Computed values

compound, symmetry, theory, tuned fraction of short-range exact exchange [%], Wannier spread Ω of the orbital used for tuning [Å²]
KOsO4Cl, F-43m, an optimally tuned hybrid (PBE-based), 45.6, 2.60
Rb2KYBr6, P21/c, an optimally tuned hybrid (PBE-based), 51.1, 1.76
Be2GeO4, R-3, an optimally tuned hybrid (PBE-based), 33.2, 0.92
TlPbCl3, Cmcm, an optimally tuned hybrid (PBE-based), 37.5, 1.54
cubic barium chloride, -, an optimally tuned hybrid (PBE-based), 46.5, 1.72
RbSbTe2, R-3m, an optimally tuned hybrid (PBE-based), 21.3, 4.86
KAu, Fm-3m, an optimally tuned hybrid (PBE-based), 48.1, 3.71
K2CuNbS4, Fddd, an optimally tuned hybrid (PBE-based), 26.6, 2.22
Li4AgI5, I-4, an optimally tuned hybrid (PBE-based), 53.2, 2.28
double perovskite Ba2LuNbO6, -, an optimally tuned hybrid (PBE-based), 22.7, 1.49
NaPbF3, Cmcm, an optimally tuned hybrid (PBE-based), 37.6, 1.36
delafossite copper aluminum oxide, R-3m, an optimally tuned hybrid (PBE-based), 25.9, 0.93
cubic cesium lead bromide, Pm-3m, an optimally tuned hybrid (PBE-based), 44.1, 1.89
NaHSe, Cc, an optimally tuned hybrid (PBE-based), 53.7, 2.13
BaAg2GeS4, I-42m, an optimally tuned hybrid (PBE-based), 28.3, 2.41
Cs2NaTlF6, Fm-3m, an optimally tuned hybrid (PBE-based), 36.8, 5.20
CsAuTe, Pmma, an optimally tuned hybrid (PBE-based), 35.3, 3.40
β-tantalum oxynitride, -, an optimally tuned hybrid (PBE-based), 15.5, 1.88
RbCuO, Cmcm, an optimally tuned hybrid (PBE-based), 26.3, 1.07
Ba3Ta2O8, R-3m, an optimally tuned hybrid (PBE-based), 26.2, 1.19
Cs2LiAuS2, Cccm, an optimally tuned hybrid (PBE-based), 32.8, 3.10
CsK2Lu3O6, C2/m, an optimally tuned hybrid (PBE-based), 27.2, 1.55
defect chalcopyrite zinc thiogallate, -, an optimally tuned hybrid (PBE-based), 29.2, 2.04
cesium silver bismuth bromide (Cs2AgBiBr6), Cmcm, an optimally tuned hybrid (PBE-based), 47.5, 2.02
silver perrhenate (AgReO4), I41/a, an optimally tuned hybrid (PBE-based), 42.8, 0.76
strontium fluoroberyllate (SrBeF4), I41/a, an optimally tuned hybrid (PBE-based), 46.5, 0.57
RbPF6, Pa-3, an optimally tuned hybrid (PBE-based), 53.6, 3.18
Li2BaW2O8, P-3, an optimally tuned hybrid (PBE-based), 31.3, 3.28
KAs2BrCl6, Ima2, an optimally tuned hybrid (PBE-based), 38.9, 4.36
Cs2PdI4, P4/mmm, an optimally tuned hybrid (PBE-based), 40.6, 2.81
thallium bismuth sulfide (TlBiS2), R-3m, an optimally tuned hybrid (PBE-based), 17.9, 3.62
KNa2BiF6, Pmn21, an optimally tuned hybrid (PBE-based), 42.9, 5.46